We ran HSE06 on r2SCAN geometries on an In atom (bonded to 6 O; 3.82 Å from the defect) at an O vacancy (charge +2; the missing O was bonded to 1 In, 1 Ga and 1 Zn; nearest metals Zn at 2.4 Å, In at 2.5 Å, Ga at 2.7 Å, Zn at 3.0 Å and In at 3.2 Å) in low-density non-crystalline InGaZnO4 (mass density 5.53 g/cm³) (remark: such values missed their lab check, which had only other elements; a learned potential made the glass) and found that its C_Q(¹¹⁵In) is -190 MHz.
We ran LAK on r2SCAN geometries on an In atom (bonded to 5 O at 2.08 to 2.22 Å) in amorphous In-Ga oxide (In:Ga = 3:1) (defect-free, quenched sample 2) (remark: such values missed their lab check, which had only other elements; a learned potential made the glass) and found that its C_Q(¹¹⁵In) is 146 MHz.